formula	space group	case	theory	remark	result
SnGe3S2Se2	R3m	-	PBEsol	-	lowest optical phonon frequency at Γ (imaginary shown as negative) 51.30 cm⁻¹
intermetallic La$_2$Rh	R$\bar{3}$m	-	r2SCAN	doubtful: it relaxed to a cell whose proportions differ from the given one's by over 8%	formation energy -0.6 eV per atom
francium copper silver oxide (Fr$_2$CuAgO$_4$)	Amm2	-	r2SCAN	-	calculated energy gap 1.4 eV
intermetallic La$_2$AgSn	Fm$\bar{3}$m	-	AM05	-	formation energy -0.5 eV per atom
BaSrZnB$_2$O$_6$	Cm	-	r2SCAN	-	lowest optical phonon frequency at Γ (imaginary shown as negative) 93.28 cm⁻¹; relative permittivity ε$_r$ (electronic contribution, averaged over directions) 3.298; mean long-wavelength refractive index 1.816
ordered Mg$_{0.75}$Cd$_{0.25}$O	C2/m	in the unit cell of Mg$_3$ZnO$_4$	HSE06	-	calculated energy gap 4.6 eV
AgAlSeS	Cc	-	PBEsol	-	atomic volume 22 Å³/atom
intermetallic MgPt$_2$Ga	I4/mmm	-	PBEsol	without LO-TO splitting	highest Γ-point phonon frequency 308 cm⁻¹
NaLi2MoF6	R-3	+3% uniaxial strain along [0001]	HSE06	-	atomic volume 12 Å³/atom
Cu$_2$SOH$_2$	Pmn2$_1$	-	HSE06	-	calculated energy gap 2.4 eV
intermetallic BaSrLa$_2$Au$_8$	Immm	-	WC	-	N(E) within ~0.4 eV of E$_F$ 0.559 states/eV per atom
argyrodite Li$_6$PO$_5$Cl	-	-	r2SCAN	-	formation energy -2.4 eV per atom
IrIn2	I4/mcm	-	LDA	-	N(E) within ~0.2 eV of E$_F$ 0.489 states/eV per atom
Mg3ZnSi2O8	R-3m	-	rigid-ion Morse (force field)	-	bulk elastic modulus 186 GPa
rubidium actinium yttrium sulfide (Rb$_2$AcYS$_4$)	P2/m	-	PBEsol	-	maximum zone-centre vibrational frequency of the computational cell 260.7 cm⁻¹
Ba$_2$MnZn$_2$P$_2$O$_2$	I4/mmm	in the unit cell of Ba$_2$MnZn$_2$As$_2$O$_2$	PBEsol	-	magnetic moment 0.5 μ_B/atom